Simulation summary

At the r²SCAN level, the 193Ir Mössbauer spectrum of Zr5Ti4Ir4 (I4/m) shows an electric quadrupole splitting at the iridium nucleus of 2.65 mm/s, an EFG V_zz (Ir) of 16.5 ×10²¹ V/m² and an asymmetry parameter of the electric field gradient at Ir of 0.49.
According to r²SCAN, gold-197 Mössbauer spectra of Mg5Pd4Au (P4/mmm) has an electric quadrupole splitting at the gold nucleus of 0.24 mm/s, an EFG V_zz (Au) of 2.25 ×10²¹ V/m² and an asymmetry parameter of the electric field gradient at Au of 0.00.
According to r²SCAN, iridium-193 Mössbauer spectra of IrZn3 (I4/mmm) has an electric quadrupole splitting at the iridium nucleus of -0.48 mm/s, an EFG V_zz (Ir) of -3.12 ×10²¹ V/m² and an asymmetry parameter of the electric field gradient at Ir of 0.00.
At the r²SCAN level, gold-197 Mössbauer spectra of Ca4MgAu (F-43m) shows an electric quadrupole splitting at the gold nucleus of 1.77 mm/s, an EFG V_zz (Au) of 16.7 ×10²¹ V/m² and an asymmetry parameter of the electric field gradient at Au of 0.00.